Calculated properties

triclinic Ni4Al11 intermetallic in P-1
functional: r2SCAN
plasma frequency: 4.55 eV
rms Fermi velocity ⟨v_F²⟩^(1/2): 6.01 ×10⁵ m/s
ρ0λ product: 15.5 ×10⁻¹⁶ Ω m²
lowest free-carrier plasma energy: 4.09 eV
largest intraband plasma frequency: 4.83 eV
resistivity–mean free path product along the best axis: 14.3 ×10⁻¹⁶ Ω m²

rhombohedral lithium barium manganese nitride (Li3BaMnN3) in R-3
functional: r2SCAN
formation energy per atom: -0.70 eV per atom